Computed values

tetragonal lanthanum tantalate in P$\bar{4}$m2 (using the LuTaO$_{4}$ cell parameters) was studied in PBEsol (remark: doubtful), where its mean distance between the lanthanum site and the 4 closest atoms equals 2.323 Å.